otherwise clean (110)-oriented InP surface, reaction Cl* → Cl(g) (desorption of a radical) at a surface In atom, a neighbouring P bears nothing, 1.47 nm² cell | r²SCAN+rVV10 | r_In-Cl of the bond to be broken, before breaking 2.37 angstrom